| Formula | Symmetry | System | Functional | Remark | Result |
|---|---|---|---|---|---|
| Sc2AlN3 | Cmc21 | (100) surface, 5.3 Å film | PBEsol | - | average distance from each atom to its closest neighbor 1.966 Å; slab thickness between the outermost nuclei 3.390 Å; minimum atomic pair distance r_min 1.920 Å |
| SnSiGe2 (100) surface | Pmn2_1 | 4.1 Å film, hydrogen-capped | PBE | - | ionization energy 4.94 eV |
| WMoN2 | P3m1 | B(N) defect (site 3 of 4), 25% B | r²SCAN | - | DOS near E_F (about ±0.4 eV) 0.315 states/eV per atom |
| In2AlGaZn2O8 | R3m | - | LDA+U | - | volume 11.1 Å^3/atom |
| Co4SiGe3 | R3 | - | SevenNet-l3i5+D3(BJ) (machine-learned potential) | - | Hill shear modulus 68.55 GPa; aggregate Young's modulus Y (VRH) 184.3 GPa; highest zone-center phonon frequency of the computed cell 379.5 1/cm; formation energy referenced to the P213 phases of CoSi and CoGe 8.686 meV atom⁻¹; Voigt-Reuss-Hill Poisson ratio ν_VRH 0.344; polycrystalline P-wave velocity 5.801 km/s |
| La3YAl4O12 | Im-3m | - | LDA | doubtful | hole effective mass (harmonic mean over directions) 0.860 m0 |
| Rb4HCl3 | P4/mmm | (110) surface, 12.9 Å film | PBE0@PBE | - | ionization energy 5.04 eV |
| CdSn2O3 | C2/m | (100) surface, 13.7 Å film | vdW-DF-C09 | - | conduction band minimum below the vacuum level 2.93 eV |